First-principles data

Task: estimate the DFT-r2SCAN result for an O atom (bonded to 3 In; 3.86 Å from the defect) at an O vacancy holding one H (charge +1; as H on metal; the missing O was bonded to 3 In and 1 Zn; nearest metals In at 2.1 Å, In at 2.2 Å, Zn at 2.4 Å, In at 2.8 Å and In at 3.4 Å) in amorphous In-Ga-Zn oxide (In:Ga:Zn = 10:1:1) (remark: not checked against measurements; a learned potential made the glass; without the cell's charged background, about 0.2 eV higher per unit of positive charge; with the core hole its sign may differ).
Answer: O 1s binding energy shift in the initial-state approximation, relative to the O mean in the pristine film -0.59 eV and initial-state oxygen 1s core-electron binding energy minus that of the same atom without the defect 0.09 eV

Task: estimate the DFT-r2SCAN result for an O atom (bonded to 3 In and 1 Zn; 3.38 Å from the defect) at interstitial H (charge -1; as a hydroxyl; nearest metals Zn at 2.5 Å, Ga at 2.8 Å, In at 2.8 Å, In at 3.0 Å and In at 3.0 Å) in In-Ga-Zn oxide (amorphous, 2:1:1 metal atomic ratio) (remark: not checked against measurements; a learned potential made the glass; it may ionize in a larger cell; metals trap two of the electrons, and in HSE06 such forms are almost never as stable as charge +1; without the cell's charged background, about 0.2 eV higher per unit of positive charge; with the core hole its sign may differ).
Answer: O 1s binding energy shift in the initial-state approximation, relative to the O mean in the pristine film -0.19 eV and initial-state oxygen 1s core-electron binding energy minus that of the same atom without the defect -0.19 eV

Q: What does DFT-r2SCAN give for an O atom (bonded to 2 In and 2 Zn; 2.79 Å from the defect) at an O vacancy (charge 0; the missing O was bonded to 4 In; nearest metals In at 1.8 Å, In at 2.2 Å, In at 2.3 Å, In at 2.5 Å and In at 3.7 Å) in In-Ga-Zn oxide (amorphous, 5:1:3 metal atomic ratio) (remark: not checked against measurements; a learned potential made the glass; with the core hole its sign may differ)?
A: The O 1s binding energy shift in the initial-state approximation, relative to the O mean in the pristine film is 0.51 eV and the initial-state oxygen 1s core-electron binding energy minus that of the same atom without the defect is 0.18 eV.

Task: estimate the DFT-r2SCAN result for an O atom (bonded to 1 In, 1 Ga and 2 Zn; 2.10 Å from the defect) at an O vacancy holding one H (charge +1; as H on metal; the missing O was bonded to 3 Ga and 1 Zn; nearest metals Ga at 2.1 Å, Zn at 2.2 Å, Ga at 2.4 Å, Ga at 2.5 Å and Ga at 3.1 Å) in amorphous InGaZnO4 of low density (5.53 g/cm³) (remark: not checked against measurements; a learned potential made the glass; the structure isn't a minimum in HSE06; without the cell's charged background, about 0.2 eV higher per unit of positive charge; with the core hole its sign may differ).
Answer: O 1s binding energy shift in the initial-state approximation, relative to the O mean in the pristine film 0.26 eV and initial-state oxygen 1s core-electron binding energy minus that of the same atom without the defect 0.34 eV

Q: What does DFT-r2SCAN give for an O atom (bonded to 3 In and 1 Zn; 3.82 Å from the defect) at interstitial H (charge -1; as a hydroxyl; nearest metals Zn at 2.4 Å, Zn at 2.5 Å, In at 2.7 Å, In at 2.7 Å and In at 3.5 Å) in a-In-Zn-O (cation ratio In:Zn = 5:1) (remark: not checked against measurements; a learned potential made the glass; it may ionize in a larger cell; metals trap two of the electrons, and in HSE06 such forms are almost never as stable as charge +1; includes a lasting rearrangement of the glass; without the cell's charged background, about 0.2 eV higher per unit of positive charge; with the core hole its sign may differ)?
A: The O 1s binding energy shift in the initial-state approximation, relative to the O mean in the pristine film is -0.42 eV and the initial-state oxygen 1s core-electron binding energy minus that of the same atom without the defect is 0.06 eV.

Q: What does DFT-r2SCAN give for an O atom (bonded to 2 In and 1 Ga; 3.05 Å from the defect) at interstitial H (charge -1; as H on metal; nearest metals Ga at 1.7 Å, In at 1.9 Å, Zn at 2.7 Å, In at 3.1 Å and Zn at 3.2 Å) in In-Ga-Zn oxide (amorphous, 1:1:2 metal atomic ratio) (remark: not checked against measurements; a learned potential made the glass; usually not the lowest form at this charge; without the cell's charged background, about 0.2 eV higher per unit of positive charge; with the core hole its sign may differ)?
A: The O 1s binding energy shift in the initial-state approximation, relative to the O mean in the pristine film is -0.70 eV and the initial-state oxygen 1s core-electron binding energy minus that of the same atom without the defect is 0.36 eV.

Task: estimate the DFT-r2SCAN result for an O atom (bonded to 4 Zn; 3.36 Å from the defect) at an O vacancy holding two H (charge 0; as two H on metals; the missing O was bonded to 4 Zn; nearest metals Zn at 1.9 Å, Zn at 2.0 Å, Zn at 2.1 Å, Zn at 2.1 Å and Zn at 3.7 Å) in In-Ga-Zn oxide (amorphous, 1:1:4 metal atomic ratio) (remark: not checked against measurements; a learned potential made the glass; includes a lasting rearrangement of the glass; with the core hole its sign may differ).
Answer: O 1s binding energy shift in the initial-state approximation, relative to the O mean in the pristine film 0.06 eV and initial-state oxygen 1s core-electron binding energy minus that of the same atom without the defect 0.14 eV

Q: What does DFT-r2SCAN give for an O atom (bonded to 1 In and 2 Zn; 3.71 Å from the defect) at an O vacancy holding one H (charge -1; as H on metal; the missing O was bonded to 2 In and 2 Zn; nearest metals Zn at 1.8 Å, Zn at 1.9 Å, In at 2.1 Å, In at 2.5 Å and Zn at 3.6 Å) in In-Ga-Zn oxide (amorphous, 4:2:3 metal atomic ratio) (remark: not checked against measurements; a learned potential made the glass; it may ionize in a larger cell; metals trap two of the electrons, and in HSE06 such forms are almost never as stable as charge +1; without the cell's charged background, about 0.2 eV higher per unit of positive charge; with the core hole its sign may differ)?
A: The O 1s binding energy shift in the initial-state approximation, relative to the O mean in the pristine film is -0.07 eV and the initial-state oxygen 1s core-electron binding energy minus that of the same atom without the defect is -0.21 eV.

Q: What does DFT-r2SCAN give for an O atom (bonded to 4 In; 2.63 Å from the defect) at an O vacancy holding two H (charge +2; as one H on metal and a hydroxyl; the missing O was bonded to 1 In and 2 Ga; nearest metals In at 1.8 Å, Ga at 1.8 Å, Ga at 2.7 Å, Ga at 2.9 Å and Ga at 3.5 Å) in a-In-Ga-O (cation ratio In:Ga = 3:1) (remark: not checked against measurements; a learned potential made the glass; without the cell's charged background, about 0.2 eV higher per unit of positive charge; with the core hole its sign may differ)?
A: The O 1s binding energy shift in the initial-state approximation, relative to the O mean in the pristine film is -0.18 eV and the initial-state oxygen 1s core-electron binding energy minus that of the same atom without the defect is -0.02 eV.

Task: estimate the DFT-r2SCAN result for an O atom (bonded to 1 In and 2 Ga; 3.82 Å from the defect) at an O vacancy (charge 0; the missing O was bonded to 2 In and 2 Ga; nearest metals In at 2.0 Å, In at 2.0 Å, Ga at 2.1 Å, Ga at 2.5 Å and Ga at 3.1 Å) in amorphous In-Ga oxide (In:Ga = 1:5) (remark: not checked against measurements; a learned potential made the glass; with the core hole its sign may differ).
Answer: O 1s binding energy shift in the initial-state approximation, relative to the O mean in the pristine film -0.20 eV and initial-state oxygen 1s core-electron binding energy minus that of the same atom without the defect -0.15 eV

Q: What does DFT-r2SCAN give for an O atom (bonded to 3 In and 1 Zn; 3.93 Å from the defect) at an O vacancy holding one H (charge +1; as H on metal; the missing O was bonded to 4 In; nearest metals In at 2.1 Å, In at 2.3 Å, In at 2.3 Å, In at 2.5 Å and Ga at 3.5 Å) in In-Ga-Zn oxide (amorphous, 3:1:2 metal atomic ratio) (remark: not checked against measurements; a learned potential made the glass; without the cell's charged background, about 0.2 eV higher per unit of positive charge; with the core hole its sign may differ)?
A: The O 1s binding energy shift in the initial-state approximation, relative to the O mean in the pristine film is -0.18 eV and the initial-state oxygen 1s core-electron binding energy minus that of the same atom without the defect is -0.03 eV.

Q: What does DFT-r2SCAN give for an O atom (of a hydroxyl; neighbours Ga at 1.86 Å (which has 5 O), Ga at 1.95 Å (5 O); H at 0.970 Å; 0.97 Å from the defect) at interstitial H (charge +1; as a hydroxyl; nearest metals Ga at 2.3 Å, Ga at 2.3 Å, Ga at 2.8 Å, Ga at 2.8 Å and Ga at 3.2 Å) in Ga2O3 in the amorphous state (remark: not checked against measurements; a learned potential made the glass; without the cell's charged background, about 0.2 eV higher per unit of positive charge; with the core hole its sign may differ)?
A: The O 1s binding energy shift in the initial-state approximation, relative to the O mean in the pristine film is 1.09 eV and the initial-state oxygen 1s core-electron binding energy minus that of the same atom without the defect is 2.17 eV.

Q: What does DFT-r2SCAN give for an O atom (bonded to 1 In, 1 Ga and 1 Zn; 3.54 Å from the defect) at interstitial H (charge +1; as a hydroxyl; nearest metals Zn at 2.4 Å, In at 2.6 Å, In at 2.7 Å, Zn at 2.8 Å and Ga at 2.9 Å) in In-Ga-Zn oxide (amorphous, 2:2:1 metal atomic ratio) (remark: not checked against measurements; a learned potential made the glass; without the cell's charged background, about 0.2 eV higher per unit of positive charge; with the core hole its sign may differ)?
A: The O 1s binding energy shift in the initial-state approximation, relative to the O mean in the pristine film is 0.20 eV and the initial-state oxygen 1s core-electron binding energy minus that of the same atom without the defect is -0.12 eV.

Task: estimate the DFT-r2SCAN result for an O atom (bonded to 3 In; 3.93 Å from the defect) at interstitial H (charge +1; as a hydroxyl; nearest metals In at 2.3 Å, In at 2.6 Å, Zn at 2.6 Å, In at 2.6 Å and In at 2.8 Å) in In-Ga-Zn oxide (amorphous, 4:1:1 metal atomic ratio) (remark: not checked against measurements; a learned potential made the glass; without the cell's charged background, about 0.2 eV higher per unit of positive charge; with the core hole its sign may differ).
Answer: O 1s binding energy shift in the initial-state approximation, relative to the O mean in the pristine film -0.12 eV and initial-state oxygen 1s core-electron binding energy minus that of the same atom without the defect 0.09 eV

Q: What does DFT-r2SCAN give for an O atom (bonded to 1 In, 1 Ga and 1 Zn; 1.63 Å from the defect) at interstitial H (charge +1; as a hydroxyl; nearest metals Zn at 2.4 Å, Zn at 2.5 Å, In at 2.5 Å, Zn at 2.5 Å and Ga at 2.6 Å) in In-Ga-Zn oxide (amorphous, 5:1:6 metal atomic ratio) (remark: not checked against measurements; a learned potential made the glass; without the cell's charged background, about 0.2 eV higher per unit of positive charge; with the core hole its sign may differ)?
A: The O 1s binding energy shift in the initial-state approximation, relative to the O mean in the pristine film is 0.22 eV and the initial-state oxygen 1s core-electron binding energy minus that of the same atom without the defect is 0.34 eV.

Task: estimate the DFT-r2SCAN result for an O atom (bonded to 4 In; 3.48 Å from the defect) at an O vacancy (charge +2; the missing O was bonded to 3 In; nearest metals In at 2.5 Å, In at 2.7 Å, In at 2.8 Å, In at 2.9 Å and In at 3.6 Å) in In2O3 in the amorphous state (remark: not checked against measurements; a learned potential made the glass; without the cell's charged background, about 0.2 eV higher per unit of positive charge; with the core hole its sign may differ).
Answer: O 1s binding energy shift in the initial-state approximation, relative to the O mean in the pristine film 0.15 eV and initial-state oxygen 1s core-electron binding energy minus that of the same atom without the defect 0.08 eV

Q: What does DFT-r2SCAN give for an O atom (bonded to 2 In and 1 Ga; 3.51 Å from the defect) at an O vacancy (charge +2; the missing O was bonded to 2 In and 1 Ga; nearest metals In at 2.2 Å, In at 2.4 Å, Ga at 2.8 Å, Ga at 3.1 Å and Ga at 3.4 Å) in a-In-Ga-O (cation ratio In:Ga = 1:1) (remark: not checked against measurements; a learned potential made the glass; includes a lasting rearrangement of the glass; without the cell's charged background, about 0.2 eV higher per unit of positive charge; with the core hole its sign may differ)?
A: The O 1s binding energy shift in the initial-state approximation, relative to the O mean in the pristine film is 0.20 eV and the initial-state oxygen 1s core-electron binding energy minus that of the same atom without the defect is 0.19 eV.

Q: What does DFT-r2SCAN give for an O atom (bonded to 5 Zn; 2.91 Å from the defect) at an O vacancy (charge +2; the missing O was bonded to 4 Zn; nearest metals Zn at 2.1 Å, Zn at 2.3 Å, Zn at 2.3 Å, Zn at 2.4 Å and Zn at 2.9 Å) in a-Ga-Zn-O (cation ratio Ga:Zn = 1:5) (remark: not checked against measurements; a learned potential made the glass; without the cell's charged background, about 0.2 eV higher per unit of positive charge; with the core hole its sign may differ)?
A: The O 1s binding energy shift in the initial-state approximation, relative to the O mean in the pristine film is 0.48 eV and the initial-state oxygen 1s core-electron binding energy minus that of the same atom without the defect is 0.66 eV.

Task: estimate the DFT-r2SCAN result for an O atom (bonded to 1 In and 3 Zn; 3.97 Å from the defect) at an O vacancy holding one H (charge +1; as H on metal; the missing O was bonded to 2 In and 2 Zn; nearest metals In at 1.9 Å, Zn at 1.9 Å, In at 2.4 Å, Zn at 2.4 Å and Zn at 3.7 Å) in In-Ga-Zn oxide (amorphous, 2:1:3 metal atomic ratio) (remark: not checked against measurements; a learned potential made the glass; without the cell's charged background, about 0.2 eV higher per unit of positive charge; with the core hole its sign may differ).
Answer: O 1s binding energy shift in the initial-state approximation, relative to the O mean in the pristine film -0.71 eV and initial-state oxygen 1s core-electron binding energy minus that of the same atom without the defect -0.06 eV

Q: What does DFT-r2SCAN give for an O atom (bonded to 1 In and 2 Ga; 3.11 Å from the defect) at interstitial H (charge -1; as a hydroxyl; nearest metals Ga at 2.4 Å, Zn at 2.6 Å, In at 2.7 Å, Ga at 2.8 Å and In at 2.9 Å) in In-Ga-Zn oxide (amorphous, 3:2:1 metal atomic ratio) (remark: not checked against measurements; a learned potential made the glass; it may ionize in a larger cell; metals trap two of the electrons, and in HSE06 such forms are almost never as stable as charge +1; without the cell's charged background, about 0.2 eV higher per unit of positive charge; with the core hole its sign may differ)?
A: The O 1s binding energy shift in the initial-state approximation, relative to the O mean in the pristine film is -0.77 eV and the initial-state oxygen 1s core-electron binding energy minus that of the same atom without the defect is -0.17 eV.

Q: What does DFT-r2SCAN give for an O atom (bonded to 3 In and 2 Zn; to 2 In and 2 Zn without the defect; 3.49 Å from the defect) at an O vacancy (charge 0; the missing O was bonded to 3 In and 2 Zn; nearest metals In at 1.5 Å, Zn at 2.2 Å, Zn at 2.3 Å, In at 2.6 Å and In at 2.6 Å) in a-In-Zn-O (cation ratio In:Zn = 1:5) (remark: not checked against measurements; a learned potential made the glass; with the core hole its sign may differ)?
A: The O 1s binding energy shift in the initial-state approximation, relative to the O mean in the pristine film is -0.08 eV and the initial-state oxygen 1s core-electron binding energy minus that of the same atom without the defect is 0.05 eV.

Task: estimate the DFT-r2SCAN result for an O atom (of a hydroxyl; neighbours Ga at 1.92 Å (which has 5 O), In at 2.27 Å (6 O); H at 0.978 Å; 0.98 Å from the defect) at interstitial H (charge -1; as a hydroxyl; nearest metals Ga at 2.3 Å, Ga at 2.6 Å, Ga at 2.7 Å, In at 2.8 Å and Ga at 3.1 Å) in a-In-Ga-O (cation ratio In:Ga = 1:2) (remark: not checked against measurements; a learned potential made the glass; metals trap two of the electrons, and in HSE06 such forms are almost never as stable as charge +1; includes a lasting rearrangement of the glass; without the cell's charged background, about 0.2 eV higher per unit of positive charge; with the core hole its sign may differ).
Answer: O 1s binding energy shift in the initial-state approximation, relative to the O mean in the pristine film 0.02 eV and initial-state oxygen 1s core-electron binding energy minus that of the same atom without the defect 0.00 eV

Task: estimate the DFT-r2SCAN result for an O atom (bonded to 3 Ga; 2.55 Å from the defect) at interstitial H (charge -1; as H on metal; nearest metals Ga at 1.6 Å, Ga at 2.5 Å, Ga at 2.8 Å, Ga at 3.0 Å and Ga at 3.3 Å) in amorphous Ga-Zn oxide (Ga:Zn = 5:1) (remark: not checked against measurements; a learned potential made the glass; usually not the lowest form at this charge; without the cell's charged background, about 0.2 eV higher per unit of positive charge; with the core hole its sign may differ).
Answer: O 1s binding energy shift in the initial-state approximation, relative to the O mean in the pristine film -0.14 eV and initial-state oxygen 1s core-electron binding energy minus that of the same atom without the defect 0.08 eV

Task: estimate the DFT-r2SCAN result for an O atom (bonded to 2 In and 2 Zn; 3.98 Å from the defect) at interstitial H (charge -1; as H on metal; nearest metals In at 1.8 Å, In at 2.0 Å, In at 2.9 Å, In at 2.9 Å and In at 3.0 Å) in a-In-Zn-O (cation ratio In:Zn = 1:1) (remark: not checked against measurements; a learned potential made the glass; usually not the lowest form at this charge; without the cell's charged background, about 0.2 eV higher per unit of positive charge; with the core hole its sign may differ).
Answer: O 1s binding energy shift in the initial-state approximation, relative to the O mean in the pristine film -0.02 eV and initial-state oxygen 1s core-electron binding energy minus that of the same atom without the defect 0.08 eV

Task: estimate the DFT-r2SCAN result for an O atom (bonded to 1 Ga and 3 Zn; 3.88 Å from the defect) at interstitial H (charge -1; as a hydroxyl; nearest metals Ga at 2.4 Å, Zn at 2.4 Å, Zn at 2.6 Å, Zn at 2.7 Å and Zn at 2.9 Å) in amorphous In-Ga-Zn oxide (In:Ga:Zn = 2:1:2) (remark: not checked against measurements; a learned potential made the glass; metals trap two of the electrons, and in HSE06 such forms are almost never as stable as charge +1; includes a lasting rearrangement of the glass; without the cell's charged background, about 0.2 eV higher per unit of positive charge; with the core hole its sign may differ).
Answer: O 1s binding energy shift in the initial-state approximation, relative to the O mean in the pristine film 0.51 eV and initial-state oxygen 1s core-electron binding energy minus that of the same atom without the defect -0.02 eV